Calculated properties

At the r²SCAN on r²SCAN+rVV10 geometries level, a C atom (in C3H9Si; bonded to 3 H and Si, and to Ti of the surface) of reacted SiMe3F (split into C3H9Si (on Si and Ti) and F (on Ti)) on bare, unpassivated (001) surface of the C54 polymorph of TiSi2 (coverage 0.64 per nm²) (remark: the thin slab distorts; the surface is metastable, as it has a lower form; other products may be lower) shows a Bader charge of C (ground state) of -0.77 e, a Bader charge of C (with the core hole, counting its charge) of -1.44 e and an adsorbate's gain of Bader electrons with the core hole (which overstates the charge transfer) of 0.64.
According to r2SCAN, an O atom (bonded to 2 In and 1 Zn; 2.40 Å from the defect) at an O vacancy (charge +2; the missing O was bonded to 2 In and 1 Ga; nearest metals In at 2.1 Å, In at 2.4 Å, Ga at 2.8 Å, Ga at 3.1 Å and Zn at 3.3 Å) in amorphous oxide with a metal composition of In:Ga:Zn = 2:3:1 (remark: not checked against measurements; a learned potential made the glass; includes a lasting rearrangement of the glass; without the cell's charged background, about 0.2 eV higher per unit of positive charge; with the core hole its sign may differ) has an initial-state O 1s binding-energy shift (relative to its element's mean in the defect-free film) of 0.33 eV and an initial-state O 1s binding-energy shift (relative to the same atom without the defect) of 0.62 eV.
At the RPBE//rev-vdW-DF2 level, the reaction SiI* → I* + Si* on Si-terminated HfSi(210) (axes b < c < a) (remark: not checked against measurements) shows a reaction energy (each species adsorbed separately) of -0.41 eV.
At the HSE06-D3(BJ)//r²SCAN+rVV10 level, the reaction O-AlMeCl* + O3 → O-AlCl(OOOMe)* (oxidant's insertion; following O-H* + AlMe2Cl → O-AlMeCl* + CH4; the grafted Al is bonded to one O and two OH of the surface) on hydroxylated (0001) surface of α-Al2O3 with a bridging OH density of 15.3 nm⁻² (1.37 nm² cell) (remark: not checked against measurements; a barrierless path may exist; a higher saddle may lie on the way; one determinant describes ozone poorly; the saddle covers only a later part of the step) shows a transition-state energy (relative to the separated reactants) of -1.23 eV.
According to G0W0 from r²SCAN + r²SCAN relaxation energies, a carbon-for-fluorine substitution in fluorite calcium fluoride (remark: a charge may not be stable; an unsure finite-size correction; the host's gap may be too narrow; not converged with the cell's size; not checked against measurements) has a transition level above valence band (-2/-3) of 11.12 eV.
At the r²SCAN+rVV10 level, a surface Hf atom (bonded to 4 O and 2 F, and to F of the adsorbate; 3.3 Å below the adsorbate-free surface's top heavy atom) beside intact adsorbed MoF6 on am-HfO2 with a surface F concentration of 6.7 at./nm² (coverage 0.84 per nm²) (remark: one small patch, and a learned potential made the glass; the surface is metastable, as it has a lower form; a bond of the surface opens) shows a shortest bond length Hf-O of 2.00 Å, a longest bond length Hf-O of 2.77 Å, a shortest bond length Hf-F of 2.08 Å, a longest bond length Hf-F of 2.13 Å and a bond length Hf-F (to the adsorbate) of 2.10 Å.
At the r²SCAN + one-dimensional multiphonon theory with HSE06 coupling level, an antimony-for-yttrium substitution in cubic yttria (space group Ia-3) (on the Y site with 6 O neighbours at a mean 2.28 Å, net spin 0 μB at charge +2 and 1 μB at charge +1) (remark: one charge is never the lowest (negative U); from an extrapolated curve; near or past the s-wave limit, so it only shows fast capture; such values missed their lab check badly, and real capture can be far faster) shows a direct multiphonon capture cross-section at 300 K (electron capture at charge +2) of 2.4e-13 cm².
At the TASK on r²SCAN geometries level, SiGe (F-43m) with 6.25% of the Ge atoms replaced by V (1.5×10²¹ cm⁻³) (ordered alloy, periodic array of neutral dopants, at the undoped r2SCAN lattice, no spin-orbit coupling) (remark: not checked against measurements) shows an energy of the conduction valley at L relative to the band edge (undoped host) of 0.541 eV.
At the rev-vdW-DF2 level, an ordered monolayer of the carboxylic acid C13H10O2 (R-COOH → RCOO* + ½ H2, R = biphenyl-4-yl) on bare Al(111) (remark: not checked against measurements; a thicker slab binds a little more weakly; a small difference, which magnifies errors) shows a reaction energy per added molecule (on going from 3.63 to 4.15 per nm², negative if favourable) of -2.8 eV and a reaction energy per added molecule (on going from 4.15 to 4.84 per nm², negative if favourable) of -2.7 eV.
At the r2SCAN level, a V_Si defect in the near-interface region of SiO2-on-Si0.5Ge0.5(001) with Si0.5Ge0.5 pseudomorphically strained to Si (4.9 Å into the Si0.5Ge0.5 from interface 1, at a site bonded to 2 Ge + 2 Si) (remark: one site in one model; one charge is only metastable; the defect moves or rebonds away from this site; a nearby site is lower; a lower state of another sort isn't counted; the same calculation in HSE06 missed its lab check) shows a transition level above valence band of Si0.5Ge0.5 (-2/-3) of 0.60 eV.
According to PBEsol on HSE06 geometries, Be on Si's site next to vanadium (V, which isn't a vacancy) on Si's site in 4H-SiC (space group P63mc) (4H polytype, charge -2, spin 1/2, on the hexagonal site of Si and the quasi-cubic site of Si, about Cs symmetry, nucleus: Si with 4 C at 1.85 to 1.89 Å, 3.15 Å from the atom with the most spin, mean of 2 alike) (remark: the isotropic part lacks core polarization) has an isotropic ²⁹Si hyperfine coupling a of -23.9 MHz and an axial ²⁹Si hyperfine coupling b (A∥ = a + 2b) of -1.33 MHz.
According to PBEsol on HSE06 geometries, a titanium-for-zirconium substitution complexed with a scandium-for-zirconium substitution in baddeleyite (zirconium dioxide) (charge 0, spin 1/2, about C1 symmetry, nucleus: O with 3 Zr at 2.04 to 2.18 Å, 2.9 Å from the atom with the most spin) (remark: a lower, rearranged state exists) has an isotropic ¹⁷O hyperfine coupling a of -2.58 MHz, an axial ¹⁷O hyperfine coupling b (A∥ = a + 2b) of -7.29 MHz, a quadrupole coupling eQVzz/h of ¹⁷O of -0.93 MHz and a net spin on the atom (in its Voronoi cell) of 0.046 electrons.
According to r2SCAN, Co interstitial at the perfect screw dislocation in silicon (Si) (space group Fd-3m) (Burgers vector 1/2⟨110⟩, line along ⟨110⟩, core structure: glide set, reconstructed with a double period, one defect per 15.4 Å of line) has a distance from Co to its nearest atom (in the bulk, charge +1) of 2.41 Å, a Löwdin charge of Co (in the bulk, charge +1) of 0.77 e and a Hirshfeld moment of Co (in the bulk, charge +1) of 1.61 μB.
At the r²SCAN+rVV10 on r²SCAN geometries level, a single Ir impurity atom in glassy SiOₓ with x = 1.75 (charge 0, mean over cells' lowest sites) (remark: not checked against measurements; the glass is a bond-switching model) shows a solution energy (against bulk Ir) of 2.96 eV and a solution energy (against a free Ir atom) of -4.62 eV.
At the binary-encounter-Bethe (BEB) theory on G0W0 levels//ωB97X-D3(BJ) level, gaseous InH3(OH2) (name: aquatrihydridoindium) (remark: not checked against measurements) shows an electron-impact ionization rate coefficient (Maxwellian electrons, kT = 2 eV) of 2.9e-16 m³/s, an electron-impact ionization rate coefficient (Maxwellian electrons, kT = 3 eV) of 2.2e-15 m³/s, an electron-impact ionization rate coefficient (Maxwellian electrons, kT = 5 eV) of 1.3e-14 m³/s and an electron-impact ionization rate coefficient (Maxwellian electrons, kT = 10 eV) of 6.1e-14 m³/s.
At the rev-vdW-DF2 level, Al(N(CH3)2)Cp adsorbed on Al/Ru-terminated RuAl(110) (remark: this method missed its lab check; an adsorbate's ring lies on the surface, and has nearly left its metal; some starts fell apart, so it may be short-lived) shows a formation energy (against Al(s), CH4(g), NH3(g) and H2(g)) of 4.38 eV.
At the HSE06 on r²SCAN geometries level, a metal with a share of the trapped electrons at an O vacancy holding one H (charge -1; with two electrons trapped on metals) in amorphous oxide of In and Zn in the atomic ratio 1:3 (remark: such values missed their lab check, which had only other elements; a learned potential made the glass; most sites may ionize in a larger cell; some sites aren't minima in HSE06; some sites include a lasting rearrangement of the glass; most sites are probably less stable than at charge +1) shows a size of the quadrupole coupling C_Q of ¹¹⁵In (mean over the 3 sites where it's bonded to 5 O) of 246 MHz.
According to BEEF-vdW on rev-vdW-DF2 geometries, an ordered monolayer of the amine C8H19N (R-NH2 → RNH2*, R = octyl) on bare Re(0001) substrate (4.36 molecules per nm², 2 per cell) (remark: this kind of calculation missed its lab check; such changes were mostly too negative) has a change in work function on coating of -2.83 eV.
At the PBEsol level, diffusion of the Si vacancy along the (114)[1-10] symmetric tilt grain boundary in C11b WSi2 (remark: not checked against measurements) shows a migration barrier in the easiest direction minus the bulk's, plus the segregation energy of -1.97 eV.
According to LDA, Sc:Hf0.25Zr0.75O2 in the antipolar Pbca phase, 12.5 cation% Sc, with compensating V_O on 3.12% of O sites (stress-free, one quasi-random Zr21Hf7Sc4O62 cell) (remark: not checked against measurements) has an energy relative to the polar Pca21 phase of -3.5 meV per formula unit.
At the r2SCAN level, an H atom (neighbours Ga at 1.63 Å (which has 3 O), Zn at 1.76 Å (4 O); nearest O at 2.52 and 2.69 Å) at interstitial H (charge -1; as H on metal; nearest metals Ga at 1.6 Å, Zn at 1.8 Å, Ga at 3.0 Å, Ga at 3.1 Å and Ga at 3.2 Å) in amorphous oxide of Ga and Zn in the atomic ratio 2:1 (remark: such values missed their lab check, which had only other elements; a learned potential made the glass; usually not the lowest form at this charge; includes a lasting rearrangement of the glass) shows a quadrupole coupling C_Q of ²H of 0.088 MHz and a field-gradient asymmetry η of 0.05.
According to r²SCAN ΔSCF, an N atom (bonded to 6 Ti at 2.08 to 2.23 Å; 3.0 Å from the defect's centre; 2.1 Å into the electrode from the electrode's other outer plane) at O on N's site (4.2 Å into the electrode from the electrode's outer plane) in a stack of TiN(001)/m-HfO2(010)/TiN(001) stack (remark: atoms' shifts narrowly missed their lab check; one small model of the interface; the stack has a lower, rebuilt form) has a core-level N 1s binding energy (from the Fermi level, calibrated to one measured line) of 397.16 eV and a core-level N 1s binding-energy shift (relative to the mean line inside the electrode without the defect) of 0.12 eV.
At the r²SCAN+rVV10 level, polar o-phase (Pca21) Hf0.5Zr0.5O2(001) with CoAl(110) top and bottom contacts shorted together (8 cation planes thick, ordered alloy, CsCl-type CoAl strained to fit the film, abrupt single-domain model, polarization counted from cubic fluorite, polarized from bottom to top, with one O vacancy in the outermost layer at the bottom interface, one per 79 Å², neutral cell, planes counted from the interface that the polarization points away from) (remark: not checked against measurements; the electrode is strained by up to 6.9%) shows a density of states at the Fermi level in cation plane 7 of 0.0038 per eV per cation and a density of states at the Fermi level in cation plane 8 of 0.064 per eV per cation.
At the HISS level, Mo on Ga's site in beta-Ga2O3 (space group C2/m) (on the Ga site with 6 O neighbours at a mean 2.00 Å, net spin 0 μB at charge +3 and 1 μB at charge +2, in a metastable form at charge +3) (remark: such values missed their lab check) shows a vertical emission energy if radiative (electron capture at charge +3) of 2.68 eV and a vertical photoionization energy (electron release from charge +2) of 5.15 eV.